Simulation summary

| Crystal | System | Functional | Remark | Infrared intensity per cell for polarization perpendicular to the surface [km/mol] |
|---|---|---|---|---|
| hydroxylated (101) face of α-cristobalite SiO$_2$ with 4.9 OH nm⁻² present as single silanols | band of the Si-O stretch of OH bonded to Si (mixed with the motion of the slab's own bonds; one mode per cell) at the reacting site before the step O-HfCl3* + H2S → O-HfCl2(SH)* + HCl (earlier: HfCl4 binds at O-H and loses Cl as HCl), 1.6 nm² cell | rev-vdW-DF2 | not checked against measurements | 1.2 |